Simulation summary

Experiment gives WO3 (P21/c) a band gap of 2.7 eV (n-type). Calculations on N substituting for O in WO3 in Pm-3m (1 in 24) with LAK yield a calculated widest band gap in the vicinity of the Fermi level of 0.350 eV and a calculated occupied-unoccupied gap of 0.000 eV.